Calculated properties

Formula  Space group  Method  Average nearest-neighbor distance around Ba (CN = 12) [Å]  Average nearest-neighbor distance around Sr (CN = 12) [Å]
BaSr3Pd4Te4  C2  DFT-HSE06  3.507  3.492